Calculated properties

Q: What does r2SCAN ΔSCF on r2SCAN+rVV10 geometries give for an S atom (in SH; bonded to H, and to Hf of the surface; accepting 2 H bonds from O) of reacted H2S (split into SH (on Hf) and H (on O)) on hydroxylated (-111) surface of monoclinic HfO2 (2.3 terminal OH/nm², 2.3 bridging OH/nm², 2.3 H2O/nm²) (θ = 0.76 nm⁻²) (remark: not checked against measurements; other products may be lower)?
A: The core-level S 2p3/2 binding-energy shift (relative to S bonded to 2 H in gaseous H2S) is -3.87 eV, the initial-state part of the S 2p3/2 shift (relative to S bonded to 2 H in gaseous H2S) is -1.53 eV and the final-state (screening) part of the S 2p3/2 shift (relative to S bonded to 2 H in gaseous H2S) is -2.34 eV.

Q: What does r2SCAN ΔSCF on r2SCAN+rVV10 geometries give for an S atom (in a molecule with no bond to the surface; bonded to H and C) of intact adsorbed PhSH on Ru(0001) with 1 ML of H in fcc sites (θ = 0.99 nm⁻²) (remark: not checked against measurements; a charge-transfer final state, so the main line may lie higher)?
A: The core-level S 2p3/2 binding-energy shift (relative to S bonded to H and C in gaseous PhSH, after adding the adsorbate-free surface's work function) is -1.07 eV and the final-state (screening) part of the S 2p3/2 shift (relative to S bonded to H and C in gaseous PhSH, after adding the adsorbate-free surface's work function) is -1.84 eV.

Task: estimate the r2SCAN ΔSCF on r2SCAN+rVV10 geometries result for an S atom (bonded to H and C, and to Ti of the surface; donating an H bond to O) of intact adsorbed EtSH on chlorinated rutile TiO2(110), with 2.6 terminal Cl and 2.6 bridging Cl per nm² (θ = 0.87 nm⁻²) (remark: not checked against measurements).
Answer: core-level S 2p3/2 binding-energy shift (relative to S bonded to H and C in gaseous EtSH) 0.20 eV, initial-state part of the S 2p3/2 shift (relative to S bonded to H and C in gaseous EtSH) 2.18 eV and final-state (screening) part of the S 2p3/2 shift (relative to S bonded to H and C in gaseous EtSH) -1.98 eV

Task: estimate the PBEsol ΔSCF on r2SCAN+rVV10 geometries result for an S atom (in ClOS; bonded to O and Cl, and to O of the surface) of reacted SOCl2 (split into ClOS (on O and Zr) and Cl (on Zr)) on clean monoclinic ZrO2(-111) surface (θ = 0.75 nm⁻²) (remark: not checked against measurements; other products may be lower; less sure, as electrons probably drifted into a level that the hole pulls down).
Answer: core-level S 2p3/2 binding-energy shift (relative to S bonded to O and 2 Cl in gaseous SOCl2) -2.01 eV

Q: What does all-electron r2SCAN ΔSCF on r2SCAN+rVV10 geometries give for an S atom (bonded to C and S; one of 2 alike) of gaseous dimethyl disulfide (Me2S2) (isolated molecule)?
A: The core-level S 2p3/2 binding-energy shift (relative to S bonded to 2 H in gaseous H2S) is -0.97 eV.

Q: What does r2SCAN ΔSCF on r2SCAN+rVV10 geometries give for an S atom (bonded to C, and to Al of the surface) of intact adsorbed COS on bare α-Al2O3(0001) (coverage 0.73 per nm²) (remark: not checked against measurements)?
A: The core-level S 2p3/2 binding-energy shift (relative to S bonded to C in gaseous COS) is -2.57 eV, the initial-state part of the S 2p3/2 shift (relative to S bonded to C in gaseous COS) is -0.88 eV and the final-state (screening) part of the S 2p3/2 shift (relative to S bonded to C in gaseous COS) is -1.69 eV.